Simulation summary

When BiAlS$_3$ in No. 40 is calculated with r²SCAN+rVV10, the distance between the nearest aluminum and sulfur atoms is 2.21 angstrom and the distance between the nearest bismuth and sulfur atoms is 2.70 angstrom.
We ran DFT (r2SCAN) on SrAgAuAl2 in Imm2 and found that its distance between the nearest gold and aluminum atoms is 2.52 angstrom, its distance between the nearest silver and aluminum atoms is 2.57 angstrom and its distance between the nearest strontium and gold atoms is 3.40 angstrom.
When Ti2Rh5Ge in Pbam is calculated with DFT (r2SCAN), the distance between the nearest rhodium and germanium atoms is 2.51 angstrom and the distance between the nearest titanium and rhodium atoms is 2.63 angstrom.
We ran DFT (r2SCAN) on SrAg$_5$Sn$_7$ in No. 44 and found that its distance between the nearest silver and tin atoms is 2.87 angstrom, its nearest-neighbour spacing d(Ag–Ag) is 2.89 angstrom, its nearest-neighbour spacing d(Sn–Sn) is 2.93 angstrom and its distance between the nearest strontium and tin atoms is 3.39 angstrom.
When ordered Cu$_2$Br$_{0.5}$Cl$_{2.5}$ in No. 59 is calculated with DFT (r2SCAN), the distance between the nearest copper and chlorine atoms is 2.23 angstrom and the distance between the nearest copper and bromine atoms is 2.40 angstrom.
When LiSrPuSe$_3$ in No. 11 is calculated with r²SCAN+rVV10, the distance between the nearest lithium and selenium atoms is 2.50 angstrom, the distance between the nearest plutonium and selenium atoms is 2.89 angstrom and the distance between the nearest strontium and selenium atoms is 3.17 angstrom.
When Cs$_3$SbBr$_6$ in No. 84 is calculated with r²SCAN+rVV10, the distance between the nearest antimony and bromine atoms is 2.80 angstrom and the distance between the nearest cesium and bromine atoms is 3.57 angstrom.
We ran DFT (r2SCAN) on La$_2$Ni$_4$CuSn$_3$ in No. 115 and found that its distance between the nearest nickel and copper atoms is 2.51 angstrom, its distance between the nearest nickel and tin atoms is 2.51 angstrom and its distance between the nearest lanthanum and copper atoms is 3.31 angstrom.
We ran DFT (r2SCAN) on IrSi64 in P-43m and found that its nearest-neighbour spacing d(Si–Si) is 2.32 angstrom and its distance between the nearest iridium and silicon atoms is 2.46 angstrom.
When CoAsTe in No. 61 is calculated with DFT (r2SCAN), the distance between the nearest cobalt and arsenic atoms is 2.36 angstrom and the distance between the nearest cobalt and tellurium atoms is 2.53 angstrom.
We ran r²SCAN+rVV10 on Y$_4$MgS$_2$ in No. 63 and found that its distance between the nearest yttrium and sulfur atoms is 2.70 angstrom and its distance between the nearest yttrium and magnesium atoms is 3.12 angstrom.
We ran DFT (r2SCAN) on Na2SnGeO4 in Pmn21 and found that its distance between the nearest germanium and oxygen atoms is 1.75 angstrom, its distance between the nearest tin and oxygen atoms is 2.06 angstrom and its distance between the nearest sodium and oxygen atoms is 2.36 angstrom.
We ran DFT (r2SCAN) on Ca$_2$PdZn$_5$ in No. 63 and found that its nearest-neighbour spacing d(Zn–Zn) is 2.49 angstrom, its distance between the nearest palladium and zinc atoms is 2.54 angstrom and its distance between the nearest calcium and zinc atoms is 3.06 angstrom.
When Pt$_8$Al$_2$Si in No. 12 is calculated with DFT (r2SCAN), the distance between the nearest platinum and silicon atoms is 2.41 angstrom and the distance between the nearest platinum and aluminum atoms is 2.51 angstrom.
We ran DFT (r2SCAN) on β-IrSn$_4$ and found that its distance between the nearest iridium and tin atoms is 2.76 angstrom.
When CdPaF$_6$ in No. 225 is calculated with DFT (r2SCAN), the distance between the nearest protactinium and fluorine atoms is 2.20 angstrom and the distance between the nearest cadmium and fluorine atoms is 2.22 angstrom.
When NbVO$_4$ in No. 14 is calculated with r²SCAN+U, the distance between the nearest niobium and oxygen atoms is 1.85 angstrom and the distance between the nearest vanadium and oxygen atoms is 1.93 angstrom.
We ran DFT (r2SCAN) on ScZr2NiAg2Al3 in Amm2 and found that its distance between the nearest nickel and aluminum atoms is 2.55 angstrom, its distance between the nearest silver and aluminum atoms is 2.65 angstrom, its distance between the nearest scandium and nickel atoms is 2.67 angstrom and its distance between the nearest zirconium and nickel atoms is 2.67 angstrom.
When Ba$_2$YbSeO$_6$ in No. 225 is calculated with DFT (r2SCAN), the distance between the nearest selenium and oxygen atoms is 1.92 angstrom, the distance between the nearest ytterbium and oxygen atoms is 2.22 angstrom and the distance between the nearest barium and oxygen atoms is 2.93 angstrom.
We ran DFT (r2SCAN) on WCoP in No. 11 and found that its distance between the nearest cobalt and phosphorus atoms is 2.15 angstrom and its distance between the nearest tungsten and phosphorus atoms is 2.32 angstrom.
When La$_2$CuRhO$_6$ in No. 2 is calculated with r²SCAN+U, the distance between the nearest copper and oxygen atoms is 1.97 angstrom, the distance between the nearest rhodium and oxygen atoms is 1.97 angstrom and the distance between the nearest lanthanum and oxygen atoms is 2.40 angstrom.
We ran r²SCAN+rVV10 on C$_3$H$_6$KNO$_5$ in No. 14 and found that its distance between the nearest oxygen and hydrogen atoms is 0.98 angstrom, its distance between the nearest nitrogen and hydrogen atoms is 1.02 angstrom, its distance between the nearest carbon and hydrogen atoms is 1.09 angstrom, its distance between the nearest carbon and oxygen atoms is 1.24 angstrom and its distance between the nearest potassium and oxygen atoms is 2.69 angstrom.
When TlCdFeCl5 in C2/c is calculated with r²SCAN+U+rVV10, the distance between the nearest iron and chlorine atoms is 2.32 angstrom, the distance between the nearest cadmium and chlorine atoms is 2.51 angstrom and the distance between the nearest thallium and chlorine atoms is 3.10 angstrom.
We ran r²SCAN+rVV10 on LaTh$_3$As$_4$ in No. 65 and found that its distance between the nearest thorium and arsenic atoms is 2.98 angstrom and its distance between the nearest lanthanum and arsenic atoms is 3.04 angstrom.
When LaRh5Sb2 in Immm is calculated with DFT (r2SCAN), the distance between the nearest rhodium and antimony atoms is 2.53 angstrom and the distance between the nearest lanthanum and rhodium atoms is 3.29 angstrom.
We ran r²SCAN+rVV10 on Cs$_2$AuBr$_4$ in No. 123 and found that its distance between the nearest gold and bromine atoms is 2.58 angstrom and its distance between the nearest cesium and bromine atoms is 3.64 angstrom.
We ran DFT (r2SCAN) on Sr$_4$SnN$_4$ in No. 2 and found that its distance between the nearest tin and nitrogen atoms is 2.10 angstrom and its distance between the nearest strontium and nitrogen atoms is 2.51 angstrom.
When Sr$_2$YGaS$_5$ in No. 36 is calculated with DFT (r2SCAN), the distance between the nearest gallium and sulfur atoms is 2.21 angstrom, the distance between the nearest yttrium and sulfur atoms is 2.63 angstrom and the distance between the nearest strontium and sulfur atoms is 2.98 angstrom.
We ran DFT (r2SCAN) on BaMg$_3$Au in No. 11 and found that its distance between the nearest magnesium and gold atoms is 2.79 angstrom and its distance between the nearest barium and gold atoms is 3.27 angstrom.
We ran r²SCAN+U on SrCaCuO$_2$Cl$_2$ in No. 107 and found that its distance between the nearest copper and oxygen atoms is 1.96 angstrom, its distance between the nearest calcium and oxygen atoms is 2.46 angstrom, its distance between the nearest strontium and oxygen atoms is 2.62 angstrom and its distance between the nearest copper and chlorine atoms is 2.72 angstrom.
We ran DFT (r2SCAN) on Sr$_2$Pt$_4$Zn$_3$In in No. 115 and found that its distance between the nearest platinum and zinc atoms is 2.52 angstrom, its distance between the nearest platinum and indium atoms is 2.66 angstrom and its distance between the nearest strontium and zinc atoms is 3.28 angstrom.
We ran r²SCAN+rVV10 on Na$_2$AgCdBr$_6$ in No. 1 and found that its distance between the nearest silver and bromine atoms is 2.62 angstrom, its distance between the nearest cadmium and bromine atoms is 2.62 angstrom and its distance between the nearest sodium and bromine atoms is 2.83 angstrom.